1. O(2×1)/Mo(110) with threefold-hollow adsorption at θ_O = 0.5, surface Mo atom (bonded to O and 10 Mo, and to N of the adsorbate; 1.0 Å below the adsorbate-free surface's top heavy atom) beside intact adsorbed aniline, adsorbate coverage of 0.89 per nm²: PBEsol ΔSCF on r2SCAN+rVV10 geometries (remark: its lab check passed, but had no case like this) core-level Mo 3d5/2 binding energy (from the Fermi level, calibrated to one measured line) 228.08 eV, core-level Mo 3d5/2 binding-energy shift (relative to the substrate's own line) 0.18 eV